Compound, Space group, Case, Theory, Δμ_tot of the cell upon incorporation of a single P atom [μB]
ScHf4N5, R-3m, phosphorus in an interstitial position (P_i), r2SCAN, 0.00
ScFeB4, Pbam, interstitial P, r2SCAN, 3.72
Ni4B3, Pnma, interstitial P, r2SCAN, 0.00
Y2HfN3, Immm, phosphorus in an interstitial position (P_i), r2SCAN, 0.00